DFT results

Crystal  System  Functional  Remark  Tail tilt ⟨θ⟩ from the surface normal [°]
pristine Mo(110)  ordered monolayer of the amine C4H11N (R-NH2 → RNH2*, R = butyl), 4.09 molecules/nm², 2 per cell  rev-vdW-DF2  this kind of calculation missed its lab check; such tilts were far too large  46
pristine Cu(111)  ordered monolayer of the phosphonic acid C12H27O3P (R-PO(OH)2 → RPO3* + H2, R = dodecyl), 5.21 molecules/nm², 2 per cell  rev-vdW-DF2  this kind of calculation missed its lab check; such tilts were far too large; includes a rearrangement of the surface; without spin, though the layer may be magnetic  24.5
adsorbate-free TiN(100)  ordered monolayer of the carboxylic acid C13H10O2 (R-COOH → RCOO* + ½ H2, R = biphenyl-4-yl), 4.48 molecules/nm², 2 per cell  rev-vdW-DF2  this kind of calculation missed its lab check; such tilts were far too large  1.5